DFT results

Crystal	Symmetry	Case	Method	Remark	Result	measured
tetragonal GaIn4As2Sb3	I-4m2, no. 119	+1% uniaxial strain parallel to [100]	MACE-MPA-0 (machine-learned potential)	-	volume 32.3 Å³ per atom	-
orthorhombic chromium(II) bromide	Cmc2_1, no. 36	-	rVV10	not the ground state	calculated band gap 0.36 eV	-
monoclinic C2H6Zn	P2_1/c, no. 14	-	SCAN+rVV10	-	mean electron mass 1.07 electron masses	-
tetragonal CrCo2Ni9	P4/mmm, no. 123	-	MEAM (force field)	-	lowest optical phonon at the zone centre (negative if imaginary) 108.9 cm⁻¹	-
orthorhombic In2CuTiS4	Amm2, no. 38	-	DFT-PBEsol	-	energy of formation -0.52 eV per atom	-
cubic VPt7	Fm-3m, no. 225	at p = 4 GPa	DFT-PBEsol	-	volume 14.6 Å³ per atom	-
CS2	P42/mnm	at 6 GPa	HSE06+D3	-	lattice constant a 4.653 Å; lattice constant c 5.357 Å; density 2.180 g/cm³; mean distance to the nearest neighbour 1.532 Å; shortest distance from C to its first shell of neighbours 1.532 Å; longest distance from C to its first shell of neighbours 1.532 Å	CS2 (phase not stated) at ambient pressure: density = 1.5539 g/cm³ (157.5 K)
trigonal Pt2Ge3	P-3m1, no. 164	-	SevenNet-0 (machine-learned potential)	doubtful: the cell is unstable against strain in DFT	elastic constant C11 136.2 GPa; elastic constant C12 136.5 GPa; elastic constant C13 109.5 GPa; elastic constant C33 153.4 GPa; elastic constant C44 17.76 GPa	-
tetragonal Li2CdSnS4	I-42m, no. 121	-	SevenNet-0 (machine-learned potential)	without LO-TO splitting	top optical phonon 319 cm⁻¹	-
L12 UIr3	-	-	DFT-HSE06	-	bulk modulus 314 GPa	-
tetragonal Ta3NbMo2	I4/mmm, no. 139	-0.5% biaxial strain parallel to (001)	DFT-r2SCAN	-	density of states within about 0.4 eV of the Fermi level 0.965 states/eV per atom; energy relative to the unstrained cell 1.093 meV/atom; mean in-plane stress, positive in tension -1.709 GPa	-
Ca5B3O9F	Cm	+6.75% shear strain between [100] and [010]	DFT-PBEsol	-	mean electron mass 0.56 electron masses	-
Pb2Ti3O8	C2/m	-	optB86b-vdW	doubtful: it includes the strain energy of another functional's geometry	energy of formation -2.68 eV per atom	-
Hf4GaSe8	F-43m	-	MS1	-	volume 24.1 Å³ per atom	-
orthorhombic potassium niobate	-	shear strain of +4.5% between the [001] and [100] directions	WC	doubtful	hole mass (harmonic mean over directions) 1.614 m_e	-
monoclinic LiCdInSe3	Cm, no. 8	+1% biaxial strain parallel to (010)	HSEsol	-	calculated band gap 1.85 eV	-
cubic SmIr3B	Pm-3m, no. 221	-	DFT-r2SCAN	-	elastic constant C44 74.11 GPa; largest spin moment on one atom 5.047 μB; Poisson's ratio (Hill average) 0.308; longitudinal speed of sound in a polycrystal 4.672 km/s; transverse speed of sound in a polycrystal 2.460 km/s; elastic Debye temperature 330.4 K	-
orthorhombic carbon dioxide	Pbcn, no. 60	at p = 4.5 GPa	GW (G0W0 from HSE06)	-	calculated smallest direct gap 10.87 eV	-
HT-TiPtGe	Pnma	-0.75% biaxial strain in the (001) plane	DFT-PBEsol	-	calculated band gap 0.00 eV	-
Cu2HfTe3	C2/m	-2.4% uniaxial strain along [100]	BEEF-vdW	-	calculated smallest direct gap 0.433 eV	-
rhombohedral CrMnF6	R-3, no. 148	in the unit cell of CrNiF6	vdW-DF-cx	-	net moment 0.12 μB per atom	-
tetragonal ZnGaAlS4	I-4, no. 82	-1.2% biaxial strain parallel to (001)	DFT-r2SCAN	-	energy relative to the unstrained cell 1.506 meV/atom; mean in-plane stress, positive in tension -0.908 GPa	-
trigonal InGaAs2	P3m1, no. 156	in the unit cell of InGaP2	BEEF-vdW	without LO-TO splitting	top optical phonon 273 cm⁻¹	-
rhombohedral Li3CrO3H3	R3, no. 146	-	LDA+U	doubtful	mean electron mass 4.35 electron masses	-
In2ZrBr6	R-3	-	LAK	doubtful: it includes the strain energy of another functional's geometry	energy of formation -1.49 eV per atom	-
rhombohedral Ga7P4As3	R3m, no. 160	-	evGW0@PBEsol	-	calculated band gap 1.78 eV	-
YRh2GaSn	P4/nmm	-	DFT-PBEsol	-	volume 18.9 Å³ per atom	-
orthorhombic TiZr3Co4	Pmmm, no. 47	-	DFT-r2SCAN	doubtful	lattice constant c 9.162 Å	-
cubic Sn3CdS4	P-43m, no. 215	-	r2SCAN+rVV10	-	energy of formation -0.26 eV per atom	-
triclinic Cu4ZnCdSi2S4Se4	P1, no. 1	+0.5% uniaxial strain parallel to [010]	DFT-r2SCAN	-	lattice constant a 6.578 Å; lattice constant b 6.664 Å; lattice constant c 7.737 Å; density 4.813 g/cm³; mean distance to the nearest neighbour 2.260 Å; shortest distance from S to its first shell of neighbours 2.139 Å	-
rhombohedral Sc2Ru3Co	R-3m, no. 166	-1% uniaxial strain parallel to [0001]	PET-OMat-S (machine-learned potential)	-	energy relative to the unstrained cell 1.081 meV/atom; uniaxial stress, positive in tension -2.206 GPa	-
trigonal dimanganese nitride	P-31m, no. 162	magnetic moments in a 120° arrangement	WC	-	net moment 0.00 μB per atom	-